crystal  space group  functional  result
Pb₂CdSnSe₄  R3̄m, No. 166  PBEsol  elastic constant C44 32.29 GPa; Poisson's ratio (Hill average) 0.316; longitudinal speed of sound in a polycrystal 3.463 km/s; transverse speed of sound in a polycrystal 1.796 km/s; elastic Debye temperature 201.3 K
CdHg₄Zn₃Te₈  P3m1, No. 156  PBEsol  elastic constant C44 13.54 GPa; Poisson's ratio (Hill average) 0.338; longitudinal speed of sound in a polycrystal 3.061 km/s; transverse speed of sound in a polycrystal 1.515 km/s; elastic Debye temperature 159.5 K
FePd  I41/amd  PET-OMat-S (machine-learned potential)  elastic constant C44 74.82 GPa; Poisson's ratio (Hill average) 0.368
Zr6AgP2  P-62m  PET-OMat-S (machine-learned potential)  elastic constant C44 58.25 GPa; Poisson's ratio (Hill average) 0.332; longitudinal speed of sound in a polycrystal 5.244 km/s; transverse speed of sound in a polycrystal 2.630 km/s; elastic Debye temperature 325.0 K
TiPtZn  P4/nmm, No. 129  PET-MAD-S 1.6 (machine-learned potential)  elastic constant C44 46.32 GPa; Poisson's ratio (Hill average) 0.370
LaPtAl₃  I4mm, No. 107  PET-OMAD-S (machine-learned potential)  elastic constant C44 42.22 GPa; Poisson's ratio (Hill average) 0.320; longitudinal speed of sound in a polycrystal 4.442 km/s; transverse speed of sound in a polycrystal 2.287 km/s; elastic Debye temperature 281.6 K
Ca₃SbBr₃  Pm3̄m, No. 221  PBEsol  elastic constant C44 14.44 GPa; Poisson's ratio (Hill average) 0.241; longitudinal speed of sound in a polycrystal 4.082 km/s; transverse speed of sound in a polycrystal 2.386 km/s; elastic Debye temperature 249.7 K
K₂GeSnBi₂  P3m1, No. 156  r2SCAN  elastic constant C44 13.27 GPa; Poisson's ratio (Hill average) 0.246; longitudinal speed of sound in a polycrystal 2.845 km/s; transverse speed of sound in a polycrystal 1.650 km/s; elastic Debye temperature 164.4 K
ordered Sn₀.₈Ge₀.₂S  R3̄m, No. 166  MACE-MPA-0 (machine-learned potential)  elastic constant C44 36.49 GPa; Poisson's ratio (Hill average) 0.334; longitudinal speed of sound in a polycrystal 4.317 km/s; transverse speed of sound in a polycrystal 2.156 km/s; elastic Debye temperature 249.4 K
ordered Mg₀.₅Cd₀.₅S  I4̄2d, No. 122  PET-OMAD-S (machine-learned potential)  elastic constant C44 24.47 GPa; Poisson's ratio (Hill average) 0.369; longitudinal speed of sound in a polycrystal 4.761 km/s; transverse speed of sound in a polycrystal 2.167 km/s; elastic Debye temperature 253.6 K
MgMo₂Pt₃  P4/mmm, No. 123  PBEsol  elastic constant C44 128.8 GPa; Drude plasma energy (mean over directions) 5.393 eV; Drude plasma energy (in the basal plane) 5.591 eV; Drude plasma energy (along c) 4.973 eV; resistivity times mean free path, ρλ (mean over directions) 10.07 10⁻¹⁶ Ω m²; resistivity times mean free path, ρλ (in the basal plane) 9.917 10⁻¹⁶ Ω m²
BaAlSiF  P4/nmm, No. 129  PBEsol  elastic constant C44 38.25 GPa; Poisson's ratio (Hill average) 0.260; longitudinal speed of sound in a polycrystal 4.793 km/s; transverse speed of sound in a polycrystal 2.731 km/s; elastic Debye temperature 326.9 K
Cs2MgC2O6  R-3m  MACE-MPA-0 (machine-learned potential)  elastic constant C44 12.91 GPa; Poisson's ratio (Hill average) 0.227; longitudinal speed of sound in a polycrystal 3.312 km/s; transverse speed of sound in a polycrystal 1.968 km/s; elastic Debye temperature 254.2 K
TlSiP  R3m, No. 160  PBEsol  elastic constant C44 29.48 GPa; Poisson's ratio (Hill average) 0.271; longitudinal speed of sound in a polycrystal 4.274 km/s; transverse speed of sound in a polycrystal 2.396 km/s; elastic Debye temperature 273.9 K
Ru₃Ni  P6̄m2, No. 187  PET-OMat-S (machine-learned potential)  elastic constant C44 112.9 GPa; Poisson's ratio (Hill average) 0.278; longitudinal speed of sound in a polycrystal 6.253 km/s; transverse speed of sound in a polycrystal 3.469 km/s; elastic Debye temperature 487.1 K
LaNi2Ge  R-3m  PET-OMat-S (machine-learned potential)  elastic constant C44 17.47 GPa; Poisson's ratio (Hill average) 0.348; longitudinal speed of sound in a polycrystal 4.206 km/s; transverse speed of sound in a polycrystal 2.028 km/s; elastic Debye temperature 258.2 K
In₃Ga₄As₇  R3m, No. 160  PET-OMat-S+D3(BJ) (machine-learned potential)  elastic constant C44 25.12 GPa; Poisson's ratio (Hill average) 0.290; Vickers hardness (empirical estimate) 4.397 GPa; longitudinal speed of sound in a polycrystal 4.280 km/s; transverse speed of sound in a polycrystal 2.330 km/s; elastic Debye temperature 263.3 K
ScAlWO6  P-31c  MACE-MPA-0 (machine-learned potential)  elastic constant C44 80.33 GPa; Poisson's ratio (Hill average) 0.280; longitudinal speed of sound in a polycrystal 6.877 km/s; transverse speed of sound in a polycrystal 3.803 km/s; elastic Debye temperature 563.8 K
CsCaAs  P4/nmm, No. 129  SevenNet-l3i5 (machine-learned potential)  elastic constant C44 5.91 GPa; Poisson's ratio (Hill average) 0.229; longitudinal speed of sound in a polycrystal 2.313 km/s; transverse speed of sound in a polycrystal 1.371 km/s; elastic Debye temperature 133.4 K
SnSb₄Te₇  P3̄m1, No. 164  rVV10  elastic constant C44 30.12 GPa; Poisson's ratio (Hill average) 0.248
Li₂Ba₂BiAs  P6̄m2, No. 187  PET-OMat-S+D3(BJ) (machine-learned potential)  elastic constant C44 28.84 GPa; Poisson's ratio (Hill average) 0.200; longitudinal speed of sound in a polycrystal 3.483 km/s; transverse speed of sound in a polycrystal 2.132 km/s; elastic Debye temperature 227.3 K
SrB₂C₂  I4/mcm, No. 140  PET-OMAD-S (machine-learned potential)  elastic constant C44 57.02 GPa; Poisson's ratio (Hill average) 0.215; longitudinal speed of sound in a polycrystal 8.230 km/s; transverse speed of sound in a polycrystal 4.961 km/s; elastic Debye temperature 721.7 K
Sc₂GaAlN₄  I4̄, No. 82  PET-OMat-S (machine-learned potential)  elastic constant C44 94.55 GPa; Poisson's ratio (Hill average) 0.323; longitudinal speed of sound in a polycrystal 7.777 km/s; transverse speed of sound in a polycrystal 3.976 km/s; elastic Debye temperature 566.3 K
ScZrP₂  R3̄m, No. 166  MACE-MPA-0 (machine-learned potential)  elastic constant C44 102.3 GPa; Poisson's ratio (Hill average) 0.199; longitudinal speed of sound in a polycrystal 6.983 km/s; transverse speed of sound in a polycrystal 4.283 km/s; elastic Debye temperature 533.8 K